First-principles data

crystal	space group	functional	r2SCAN average energy separation of spin-split bands at the Fermi level [meV]
Hf4MgN5	I4/m	symmetry alone (an inversion centre)	0.000
Ti3HfN2	Amm2	r²SCAN with spin-orbit coupling	21
Ga3Y2Ge	Pmm2	r²SCAN with spin-orbit coupling	5
TiHf3N2	Amm2	r²SCAN with spin-orbit coupling	28
Nb2AgTe4	Pm	r²SCAN with spin-orbit coupling	29